First-principles data

We ran rev-vdW-DF2//r²SCAN+rVV10 on the etch step *WOF3 + *F → WOF4(g) (the W is an adatom, and takes F from the terrace) on W(110) with 0.9 F/nm² on the terrace (1.13 nm² surface cell) (remark: not checked against measurements; a higher saddle may lie on the way) and found that its activation barrier is 0.83 eV, its reverse barrier (from the adsorbed products) is 0.17 eV and its overall barrier (largest rise from any state to a later one, desorption included) is 3.47 eV.

When (Ta, N) co-doped rutile TiO₂ with 1 Ta replacing Ti and 1 N replacing O in 16 formula units (space group Cm, lowest-energy configuration sampled, fully relaxed at zero pressure) is calculated with r²SCAN+rVV10 (remark: not checked against measurements), the effective coordination number of Ta is 6, the largest displacement of Ta from its ideal site is 0.01 Å, the largest displacement of O from its ideal site is 0.04 Å and the largest displacement of N from its ideal site is 0.00 Å.

We ran harmonic transition-state theory on optB88-vdW//rev-vdW-DF2 on the reaction CNH* → NH* + C* on Si-terminated Mo3Si(110) (remark: the same calculation in rev-vdW-DF2 missed its lab check on barriers) and found that its log10 of the forward rate constant in s⁻¹ (200 °C) is -1.3, its log10 of the forward rate constant in s⁻¹ (300 °C) is 0.8, its log10 of the forward rate constant in s⁻¹ (400 °C) is 2.3 and its log10 of the backward rate constant in s⁻¹ (300 °C, per site at unit coverages) is 2.8.

When a Zr self-interstitial (Zrᵢ) in zirconium trialuminide (Al₃Zr) (#221) is calculated with r²SCAN + dilute-defect thermodynamics (remark: not checked against measurements), the effective formation energy at low temperature (stoichiometric crystal) is 3.56 eV.

We ran r²SCAN+rVV10 on Au_W point defect in suspended monolayer 2H-WS₂ (remark: a lower bound, as the guest's own compounds aren't counted; not checked against measurements) and found that its formation energy when neutral (W-rich, with Au from fcc Au) is 6.95 eV and its formation energy when neutral (S-rich, with Au from fcc Au) is 4.40 eV.

We ran DD-PBE0 on HSE06 geometries on As on Al's site in α-Al2O3 (R-3c) (charge -1, spin 1/2, about C3 symmetry, nucleus: Al with 6 O at 1.79 to 1.99 Å, 3.94 Å from the atom with the most spin, mean of 3 alike) (remark: the isotropic part lacks core polarization) and found that its isotropic ²⁷Al hyperfine coupling a is 1.66 MHz and its axial ²⁷Al hyperfine coupling b (A∥ = a + 2b) is 0.38 MHz.

When Ir/Cu(110) (single adatom, 1.5% biaxial compression) is calculated with r²SCAN+rVV10 (remark: not checked against measurements; a lower route may have been missed; the adatom is metastable, as it's lower once it enters or rearranges the surface), the hopping diffusion barrier in the second easiest direction is 2.398 eV and the barrier for exchange with a surface atom is 0.195 eV.

When ZrO₂:La,Nb (6.25 and 6.25 cat%, respectively) in the monoclinic P21/c phase (epitaxially strained to the (001) plane of the polar phase at -2% biaxial strain, in its own lowest-energy orientation, single Zr₂₈La₂Nb₂O₆₄ SQS) is calculated with r²SCAN+rVV10, the mean Bader charge of La is 2.14 e, the mean Bader charge of Zr is 2.68 e, the mean Bader charge of Nb is 2.87 e and the mean Bader charge of O is -1.33 e.

We ran ωB97X-D3(BJ) on gaseous Me2SO⁺ (doublet, cation of: dimethyl sulfoxide) and found that its C-H bond length is 1.091 Å, its C-S bond length is 1.777 Å and its S-O distance is 1.462 Å.

When an O atom (bonded to 2 In and 1 Zn; 3.97 Å from the defect) at an O vacancy holding two H (charge +2; as one H on metal and a hydroxyl; the missing O was bonded to 2 In and 1 Ga; nearest metals Ga at 1.9 Å, In at 2.1 Å, In at 2.2 Å, Ga at 3.2 Å and Ga at 3.2 Å) in amorphous phase of In-Ga-Zn-O with 1:3:2 cation stoichiometry is calculated with LAK on r²SCAN geometries (remark: such values missed their lab check; a learned potential made the glass), the quadrupole coupling C_Q of ¹⁷O is 5.60 MHz.

We ran PBE0-D3(BJ)//ωB97X-D3(BJ) on the gas-phase electron-impact dissociative ionization CHF₂CF₂CHF₂ + e⁻ → F⁺ + CHF₂CFCHF₂ + 2e⁻ (parent molecule: 1,1,2,2,3,3-hexafluoropropane) and found that its thermochemical threshold energy at 0 K is 22.26 eV.

We ran DFT (PBEsol) on Rh grain-boundary self-diffusion along the Σ9(221)[11̄0] symmetric tilt boundary of fcc Rh (remark: the same calculation in r2SCAN missed its lab check) and found that its migration barrier of the Rh vacancy (along [1-10]) is 0.74 eV, its migration barrier of the Rh vacancy (along [11-4]) is 0.74 eV, its migration barrier of the Rh self-interstitial (along [1-10]) is 0.98 eV and its migration barrier of the Rh self-interstitial (along [11-4]) is 1.22 eV.

We ran DFT-LDA on monoclinic (P21/c) HfO2 with Al on 3.12% of the cation sites, Sc on 3.12% of the cation sites and compensating vacancies on 1.56% of the O sites (stress-free, one quasi-random Hf30AlScO63 cell) (remark: not checked against measurements) and found that its shortest edge of the pseudocubic cell is 5.050 Å, its middle edge of the pseudocubic cell is 5.126 Å and its longest edge of the pseudocubic cell is 5.201 Å.

When titanium(II) sulfide (TiS) (#187) is calculated with RPBE + Boltzmann transport with electron-phonon scattering (remark: the same calculation in r2SCAN missed its lab check), the phonon-limited resistivity at 295 K (along a) is 39.6 μΩ cm, the phonon-limited resistivity at 295 K (along c) is 23.6 μΩ cm, the phonon-limited resistivity at 295 K (from the conductivity's mean over directions) is 32.3 μΩ cm and the electron mean free path at 295 K, as ρλ over the phonon-limited resistivity is 26.4 nm.

When an O atom (of a hydroxyl; neighbours Ga at 2.06 Å (which has 5 O), Zn at 2.09 Å (5 O), Zn at 2.10 Å (4 O); H at 0.992 Å; 0.99 Å from the defect) at interstitial H (charge -1; as a hydroxyl; nearest metals Zn at 2.5 Å, Ga at 2.5 Å, In at 2.8 Å, Zn at 2.8 Å and In at 3.0 Å) in amorphous phase of In-Ga-Zn-O with 2:2:1 cation stoichiometry is calculated with LAK on r²SCAN geometries (remark: such values missed their lab check; a learned potential made the glass; metals trap two of the electrons, and in HSE06 such forms are almost never as stable as charge +1), the quadrupole coupling C_Q of ¹⁷O is -4.67 MHz and the field-gradient asymmetry η is 0.29.

We ran RPBE on the vacancy (Va_Ag) in elemental silver (Ag) (remark: the same calculation in PBEsol missed its lab check) and found that its relaxation volume is -5.1 Å³, its slope of the formation energy with tensile biaxial strain in the (111) plane is 27 meV/% and its slope of the formation energy with tensile strain under uniaxial stress along [100] is 4 meV/%.

When an O atom (neighbours Ga at 1.84 Å (which has 4 O), Ga at 1.96 Å (5 O), Ga at 2.04 Å (4 O); 2.48 Å from the defect) at an O vacancy (charge 0; the missing O was bonded to 3 Ga; nearest metals Ga at 1.4 Å, Ga at 1.6 Å, Ga at 2.1 Å, Ga at 3.0 Å and Ga at 3.4 Å) in amorphous Ga2O3 (1 eV broadening, energy scale calibrated to ZnO's measured peak) is calculated with r²SCAN with half a core hole (remark: not checked against measurements; a learned potential made the glass), the peak cross-section of the O K-edge absorption (1st of 3 peaks) is 1.19 Mb, the peak cross-section of the O K-edge absorption (2nd of 3 peaks) is 1.09 Mb and the peak cross-section of the O K-edge absorption (3rd of 3 peaks) is 0.63 Mb.

We ran transition-state theory on rev-vdW-DF2 on r²SCAN+rVV10 geometries on one H2O molecule in hydrogenated amorphous silicon carbonitride (SiCN:H) with 21% H (modelled as Si46N32C26H28) (remark: not checked against measurements; the glass is a bond-switching model; may hold only below about 10^1 Pa; for the intact gas, which may also react with the glass; may be too low, as a cell with no path isn't counted; uncertain by an order of magnitude or more; a real film may be far more permeable; in some cells a lower path may be missing) and found that its log10 of the permeability in mol/(m s Pa) (dilute gas, 25 °C, median over 4 cells) is -36.1.

When the reaction I2* → 2 I* on N-terminated ε-TaN(10-11) is calculated with RPBE//rev-vdW-DF2 (remark: no saddle, as the path falls straight to the products; a reactant or product has no intact minimum), the energy of the proposed path's top relative to the gas-phase reactant is -1.69 eV.

We ran rev-vdW-DF2 on SiHCl₃(ads) on NbSi₂(101̄2) with Si termination (remark: this method missed its lab check; some starts fell apart, so it may be short-lived) and found that its adsorption energy (negative if bound) is -0.40 eV and its formation energy (against HCl(g), SiH4(g) and H2(g)) is -2.82 eV.

When the reaction cyclo[C(CH3)(NCH3)N(CH3)Si]* → SiN(C(CH3)(NCH3))(CH3)* on Ir(111) is calculated with RPBE//rev-vdW-DF2 (remark: not checked against measurements), the reaction energy (each species adsorbed separately) is -0.60 eV.

We ran transition-state theory on optB88-vdW//r²SCAN+rVV10 on the reaction [C4H10O3P]* + Ru(chd)(CO)3 → [C4H10O3P]Ru(chd)(CO)2* + CO (Ru(chd)(CO)3 = tricarbonyl(1,3-cyclohexadiene)ruthenium) at a full inhibitor layer of butylphosphonic acid (bound by BuPO3H2 + OH* → PC4H10O3* + H2O; 3.4 per nm²) on non-crystalline SiO₂ with 4.1 surface OH groups per square nanometer (surface cell area 1.45 nm², p = 10 Pa) (remark: not checked against measurements; from a constrained structure, not a true saddle; one patch of a glass that a learned potential made; the slab has a lower form; with estimated vibrations) and found that its Arrhenius activation energy of the reaction from the adsorbed state (250 °C) is 1.65 eV, its log10 of the rate constant of the reaction from the adsorbed state in s⁻¹ (250 °C) is -2.0, its log10 of the reverse rate constant in s⁻¹ (250 °C) is 9.4 and its log10 of the reaction probability per collision (250 °C) is -12.6.

We ran r²SCAN-D4//ωB97X-D3(BJ) on the NbF₅⁻ + NbF₅ product channel of electron attachment to [NbF₅]2 in the gas phase (remark: not checked against measurements) and found that its thermochemical threshold energy at 0 K is -0.60 eV.

We ran r²SCAN+SOC on A15 Mo₃Sn (remark: not checked against measurements) and found that its ballistic conductance per area (across the (001) plane) is 0.768 ×10¹⁵ S/m², its ballistic conductance per area (across the (110) plane) is 0.741 ×10¹⁵ S/m², its ballistic conductance per area (across the (111) plane) is 0.739 ×10¹⁵ S/m² and its ballistic conductance per area (mean over all planes) is 0.750 ×10¹⁵ S/m².